Calculated properties

Within transition-state theory with Eckart tunneling on ωB97M-V//ωB97X-D3(BJ), the gas-phase ligand exchange MoO2(acac)2 + Al(CH3)2Cl → MoO2(acac)Cl + Al(acac)(CH3)2 (acac: acetylacetonate) (remark: not checked against measurements; overstated, as the saddle lies below the reactants) is found to have a log10 of the high-pressure-limit rate constant (cm³ molecule⁻¹ s⁻¹) at 100 °C of -9.6, a log10 of the high-pressure-limit rate constant (cm³ molecule⁻¹ s⁻¹) at 200 °C of -9.7, a log10 of the high-pressure-limit rate constant (cm³ molecule⁻¹ s⁻¹) at 300 °C of -10.5 and a log10 of the high-pressure-limit rate constant (cm³ molecule⁻¹ s⁻¹) at 400 °C of -11.2.
Within transition-state theory with Eckart tunneling on PW6B95-D3(BJ)//ωB97X-D3(BJ), MoBr4 + SiH2Cl2 → MoHBr3 + SiHBrCl2 (gas-phase ligand exchange) (remark: not checked against measurements; part of the path wasn't followed, so the barrier may be higher) is found to have a log10 of the high-pressure-limit rate constant (cm³ molecule⁻¹ s⁻¹) at 100 °C of -26.8, a log10 of the high-pressure-limit rate constant (cm³ molecule⁻¹ s⁻¹) at 200 °C of -24.2, a log10 of the high-pressure-limit rate constant (cm³ molecule⁻¹ s⁻¹) at 300 °C of -22.5 and a log10 of the high-pressure-limit rate constant (cm³ molecule⁻¹ s⁻¹) at 400 °C of -21.3.
Within transition-state theory with Eckart tunneling on r2SCAN-D4//ωB97X-D3(BJ), the gas-phase abstraction ScCl3 + GeH3 → ScCl2 + GeH3Cl (remark: not checked against measurements; in ωB97M-V at 300 °C it's limited by the products' separation, so only an upper bound; overstated, as the saddle lies below the reactants) is found to have a log10 of the high-pressure-limit rate constant (cm³ molecule⁻¹ s⁻¹) at 100 °C of -25.2, a log10 of the high-pressure-limit rate constant (cm³ molecule⁻¹ s⁻¹) at 200 °C of -22.0, a log10 of the high-pressure-limit rate constant (cm³ molecule⁻¹ s⁻¹) at 300 °C of -19.8 and a log10 of the high-pressure-limit rate constant (cm³ molecule⁻¹ s⁻¹) at 400 °C of -18.3.
Within transition-state theory with Eckart tunneling on ωB97M-V//ωB97X-D3(BJ), the gas-phase reaction HfCp2Cl2 + Si(NH2)4 → Hf(NH2)Cp2Cl + SiCl(NH2)3 (second reactant: a molecular model of an amino group; surface modeled: silicon nitride) (remark: not checked against measurements; part of the path wasn't followed, so the barrier may be higher) is found to have a log10 of the high-pressure-limit rate constant (cm³ molecule⁻¹ s⁻¹) at 100 °C of -27.1, a log10 of the high-pressure-limit rate constant (cm³ molecule⁻¹ s⁻¹) at 200 °C of -24.7, a log10 of the high-pressure-limit rate constant (cm³ molecule⁻¹ s⁻¹) at 300 °C of -23.0 and a log10 of the high-pressure-limit rate constant (cm³ molecule⁻¹ s⁻¹) at 400 °C of -21.9.
the gas-phase protolysis Nb(CH3)3Cl2 + CH3OH → Nb(CH3O)(CH3)2Cl2 + CH4 was studied in transition-state theory with Eckart tunneling on r2SCAN-D4//ωB97X-D3(BJ) (remark: the same calculation in ωB97M-V missed its lab check on rates), where its log10 of the high-pressure-limit rate constant (cm³ molecule⁻¹ s⁻¹) at 100 °C equals -18.0, its log10 of the high-pressure-limit rate constant (cm³ molecule⁻¹ s⁻¹) at 200 °C equals -17.4, its log10 of the high-pressure-limit rate constant (cm³ molecule⁻¹ s⁻¹) at 300 °C equals -16.9 and its log10 of the high-pressure-limit rate constant (cm³ molecule⁻¹ s⁻¹) at 400 °C equals -16.5.
the gas-phase addition MoOCl4 + SiH3N(CH3)2 → Mo(N(CH3)2)(SiH3O)Cl4 was studied in transition-state theory with Eckart tunneling on PBE0-D3(BJ)//ωB97X-D3(BJ) (remark: not checked against measurements; may be far slower at low pressure), where its log10 of the high-pressure-limit rate constant (cm³ molecule⁻¹ s⁻¹) at 100 °C equals -26.2, its log10 of the high-pressure-limit rate constant (cm³ molecule⁻¹ s⁻¹) at 200 °C equals -24.1, its log10 of the high-pressure-limit rate constant (cm³ molecule⁻¹ s⁻¹) at 300 °C equals -22.7 and its log10 of the high-pressure-limit rate constant (cm³ molecule⁻¹ s⁻¹) at 400 °C equals -21.7.
the protonolysis reaction SiHClI2(g) + HCl(g) → SiCl2I2(g) + H2(g) was studied in transition-state theory with Eckart tunneling on r2SCAN-D4//ωB97X-D3(BJ) (remark: the same calculation in ωB97M-V missed its lab check on rates), where its log10 of the high-pressure-limit rate constant (cm³ molecule⁻¹ s⁻¹) at 100 °C equals -35.1, its log10 of the high-pressure-limit rate constant (cm³ molecule⁻¹ s⁻¹) at 200 °C equals -30.5, its log10 of the high-pressure-limit rate constant (cm³ molecule⁻¹ s⁻¹) at 300 °C equals -27.5 and its log10 of the high-pressure-limit rate constant (cm³ molecule⁻¹ s⁻¹) at 400 °C equals -25.4.
the gas-phase protolysis SiH(N(CH3)2)3 + HI → SiI(N(CH3)2)3 + H2 was studied in transition-state theory with Eckart tunneling on PW6B95-D3(BJ)//ωB97X-D3(BJ) (remark: the same calculation in ωB97M-V missed its lab check on rates; a far lower saddle may exist), where its log10 of the high-pressure-limit rate constant (cm³ molecule⁻¹ s⁻¹) at 100 °C equals -27.9, its log10 of the high-pressure-limit rate constant (cm³ molecule⁻¹ s⁻¹) at 200 °C equals -24.9, its log10 of the high-pressure-limit rate constant (cm³ molecule⁻¹ s⁻¹) at 300 °C equals -23.0 and its log10 of the high-pressure-limit rate constant (cm³ molecule⁻¹ s⁻¹) at 400 °C equals -21.6.
the gas-phase ligand exchange SiCl(CH3)3 + SiCl(CH3)3 → SiCl2(CH3)2 + Si(CH3)4 was studied in transition-state theory with Eckart tunneling on r2SCAN-D4//ωB97X-D3(BJ) (remark: not checked against measurements; one step's saddle wasn't found in DFT), where its log10 of the high-pressure-limit rate constant (cm³ molecule⁻¹ s⁻¹) at 100 °C equals -46.4, its log10 of the high-pressure-limit rate constant (cm³ molecule⁻¹ s⁻¹) at 200 °C equals -39.9, its log10 of the high-pressure-limit rate constant (cm³ molecule⁻¹ s⁻¹) at 300 °C equals -35.6 and its log10 of the high-pressure-limit rate constant (cm³ molecule⁻¹ s⁻¹) at 400 °C equals -32.6.
Within transition-state theory with Eckart tunneling on ωB97M-V//ωB97X-D3(BJ), the gas-phase reaction Hf(CH3O)(MeCp)2(CH3) + cyclo[OSiH2OSiH2OSiH2] → Hf(OSiH2OSiH2OSiH2(cyclo[C(CH3)CHCHCHCH]))(CH3O)(MeCp)(CH3) (second reactant: a molecular model of a siloxane ring of three Si; surface modeled: silica) (remark: not checked against measurements; a far lower saddle may exist) is found to have a log10 of the high-pressure-limit rate constant (cm³ molecule⁻¹ s⁻¹) at 100 °C of -39.1, a log10 of the high-pressure-limit rate constant (cm³ molecule⁻¹ s⁻¹) at 200 °C of -34.2, a log10 of the high-pressure-limit rate constant (cm³ molecule⁻¹ s⁻¹) at 300 °C of -31.0 and a log10 of the high-pressure-limit rate constant (cm³ molecule⁻¹ s⁻¹) at 400 °C of -28.8.
Within transition-state theory with Eckart tunneling on ωB97M-V//ωB97X-D3(BJ), the gas-phase protolysis TiCpCl3 + HCOOH → Ti(HCOO)Cl3 + CpH (remark: this method missed its lab check on rates) is found to have a log10 of the high-pressure-limit rate constant (cm³ molecule⁻¹ s⁻¹) at 100 °C of -34.4, a log10 of the high-pressure-limit rate constant (cm³ molecule⁻¹ s⁻¹) at 200 °C of -30.5, a log10 of the high-pressure-limit rate constant (cm³ molecule⁻¹ s⁻¹) at 300 °C of -27.9 and a log10 of the high-pressure-limit rate constant (cm³ molecule⁻¹ s⁻¹) at 400 °C of -26.0.
the gas-phase protolysis Ru(MeCp)2 + HCl → Ru(MeCp)Cl + MeCpH (MeCpH: 1-methylcyclopentadiene) was studied in transition-state theory with Eckart tunneling on PW6B95-D3(BJ)//ωB97X-D3(BJ) (remark: the same calculation in ωB97M-V missed its lab check on rates), where its log10 of the high-pressure-limit rate constant (cm³ molecule⁻¹ s⁻¹) at 100 °C equals -32.7, its log10 of the high-pressure-limit rate constant (cm³ molecule⁻¹ s⁻¹) at 200 °C equals -28.0, its log10 of the high-pressure-limit rate constant (cm³ molecule⁻¹ s⁻¹) at 300 °C equals -25.4 and its log10 of the high-pressure-limit rate constant (cm³ molecule⁻¹ s⁻¹) at 400 °C equals -23.5.
Within transition-state theory with Eckart tunneling on r2SCAN-D4//ωB97X-D3(BJ), the protonolysis reaction SiH2F2(g) + H2(g) → SiH3F(g) + HF(g) (remark: the same calculation in ωB97M-V missed its lab check on rates) is found to have a log10 of the high-pressure-limit rate constant (cm³ molecule⁻¹ s⁻¹) at 100 °C of -44.4, a log10 of the high-pressure-limit rate constant (cm³ molecule⁻¹ s⁻¹) at 200 °C of -37.5, a log10 of the high-pressure-limit rate constant (cm³ molecule⁻¹ s⁻¹) at 300 °C of -33.0 and a log10 of the high-pressure-limit rate constant (cm³ molecule⁻¹ s⁻¹) at 400 °C of -29.9.
Within transition-state theory with Eckart tunneling on r2SCAN-D4//ωB97X-D3(BJ), the gas-phase protolysis SiH2ClNH2 + NH3 → SiH2(NH2)2 + HCl (remark: the same calculation in ωB97M-V missed its lab check on rates) is found to have a log10 of the high-pressure-limit rate constant (cm³ molecule⁻¹ s⁻¹) at 100 °C of -18.3, a log10 of the high-pressure-limit rate constant (cm³ molecule⁻¹ s⁻¹) at 200 °C of -17.3, a log10 of the high-pressure-limit rate constant (cm³ molecule⁻¹ s⁻¹) at 300 °C of -16.6 and a log10 of the high-pressure-limit rate constant (cm³ molecule⁻¹ s⁻¹) at 400 °C of -16.1.
the protonolysis reaction MoO2(NH2)Cl(g) + NH3(g) → MoO2(NH2)2(g) + HCl(g) was studied in transition-state theory with Eckart tunneling on r2SCAN-D4//ωB97X-D3(BJ) (remark: the same calculation in ωB97M-V missed its lab check on rates), where its log10 of the high-pressure-limit rate constant (cm³ molecule⁻¹ s⁻¹) at 100 °C equals -20.4, its log10 of the high-pressure-limit rate constant (cm³ molecule⁻¹ s⁻¹) at 200 °C equals -18.9, its log10 of the high-pressure-limit rate constant (cm³ molecule⁻¹ s⁻¹) at 300 °C equals -17.9 and its log10 of the high-pressure-limit rate constant (cm³ molecule⁻¹ s⁻¹) at 400 °C equals -17.1.
the protonolysis reaction W(NH2)2Cl4(g) + NH3(g) → W(NH2)3Cl3(g) + HCl(g) was studied in transition-state theory with Eckart tunneling on CCSD(T)//ωB97X-D3(BJ) (remark: the same calculation in ωB97M-V missed its lab check on rates; its basis overbinds saddles with such heavy atoms, so the barrier is probably too low), where its log10 of the high-pressure-limit rate constant (cm³ molecule⁻¹ s⁻¹) at 100 °C equals -18.4, its log10 of the high-pressure-limit rate constant (cm³ molecule⁻¹ s⁻¹) at 200 °C equals -17.4, its log10 of the high-pressure-limit rate constant (cm³ molecule⁻¹ s⁻¹) at 300 °C equals -16.7 and its log10 of the high-pressure-limit rate constant (cm³ molecule⁻¹ s⁻¹) at 400 °C equals -16.2.